Simulation summary

## ordered In0.375Ga0.375Al0.25As in R3m, rhombohedral
DFT (PBEsol) results
volume: 24.7 Å³/atom